First-principles data

At the r2SCAN+rVV10 level, SrPbBr4 in P2_1, monoclinic shows a magnetization M of 0.00 Bohr magnetons per atom.
At the DFT (r2SCAN) level, K4As2O7Br2 in C2 shows a magnetization M of 0.00 Bohr magnetons per atom.
At the DFT-PBE level, double perovskite Ba2CdTeO6 shows a magnetization M of 0.00 Bohr magnetons per atom.
At the DFT (r2SCAN) level, SmMo2Al4 in I4/mmm, tetragonal (remark: 4f moments left out) shows a magnetization M of 0.00 Bohr magnetons per atom.
According to DFT (r2SCAN), LiBeN in I-4m2, tetragonal has a magnetization M of 0.00 Bohr magnetons per atom.
According to DFT (r2SCAN), As2TeSe2 in C2, monoclinic has a magnetization M of 0.00 Bohr magnetons per atom.
According to DFT-PBE, Mg3B2O2 in R-3m, rhombohedral has a magnetization M of 0.00 Bohr magnetons per atom.
According to PBE+U, CdMnV2O6 in P21/m has a magnetization M of 0.70 Bohr magnetons per atom.
At the DFT (r2SCAN) level, TaFe3 in P6_3/mmc, hexagonal shows a magnetization M of 1.43 Bohr magnetons per atom.
According to DFT-PBE, CuMn2ScSe4 in P4_2/nmc, tetragonal has a magnetization M of 0.00 Bohr magnetons per atom.
According to r2SCAN+rVV10, RbNaO in P4/nmm, tetragonal has a magnetization M of 0.00 Bohr magnetons per atom.
In the lab, CuCr2S4 (normal spinel, Fd-3m) shows a saturation moment per atom of 0.654 μB. At the DFT-PBE level, CuCr2S4 in P21/c shows a magnetization M of 0.73 Bohr magnetons per atom.
According to DFT (r2SCAN), YMnPd in C2/m, monoclinic has a magnetization M of 0.00 Bohr magnetons per atom.
According to DFT-PBE, GdAuSc2O4 in P4/mmm, tetragonal has a magnetization M of 0.00 Bohr magnetons per atom.
At the DFT (r2SCAN) level, ThAuGa in P6_3mc, hexagonal shows a magnetization M of 0.00 Bohr magnetons per atom.
According to DFT-PBE, CsAuHg in P6_3/mmc, hexagonal has a magnetization M of 0.00 Bohr magnetons per atom.
At the DFT-PBE level, TlAgTe in P-62m, hexagonal shows a magnetization M of 0.00 Bohr magnetons per atom.
According to r2SCAN+U, Sr2CoMnO6 in I4/mmm, tetragonal has a magnetization M of 0.69 Bohr magnetons per atom.
At the DFT (r2SCAN) level, Cs2CdI2Cl2 in I4/mmm shows a magnetization M of 0.00 Bohr magnetons per atom.
According to hybrid DFT (HSE06), hexagonal MnScO3 has a magnetization M of 0.27 Bohr magnetons per atom.
At the r2SCAN+U level, Pb2FeNbO6 in Amm2, orthorhombic shows a magnetization M of 0.00 Bohr magnetons per atom.
According to DFT-PBE, tetragonal TlInSe2 in I4/mcm, tetragonal has a magnetization M of 0.00 Bohr magnetons per atom.
According to DFT-PBE, V3CoB2 in Amm2, orthorhombic has a magnetization M of 0.07 Bohr magnetons per atom.
According to r2SCAN+rVV10, Nb3TeI7 in P6_3mc, hexagonal has a magnetization M of 0.00 Bohr magnetons per atom.
According to DFT (r2SCAN), Co2SeCl2 in I-4m2, tetragonal has a magnetization M of 0.00 Bohr magnetons per atom.
At the DFT (r2SCAN) level, SrCu2GeSe4 in Ama2, orthorhombic shows a magnetization M of 0.00 Bohr magnetons per atom.
At the DFT (r2SCAN) level, RbMnCrS2 in I-4m2, tetragonal shows a magnetization M of 2.00 Bohr magnetons per atom.
At the DFT-PBE level, IrCuB in Fdd2, orthorhombic shows a magnetization M of 0.00 Bohr magnetons per atom.
At the hybrid DFT (HSE06) level, MgC2 in P4_2/mnm, tetragonal shows a magnetization M of 0.00 Bohr magnetons per atom.
According to r2SCAN+rVV10, Cs2PdBr5 in P4/mmm, tetragonal has a magnetization M of 0.00 Bohr magnetons per atom.
At the DFT-PBE level, NbSe2Cl2 in P-1, triclinic shows a magnetization M of 0.00 Bohr magnetons per atom.
According to r2SCAN+U, La2CoO4 in Ibam (remark: the magnetic order is undecided) has a magnetization M of 0.43 Bohr magnetons per atom.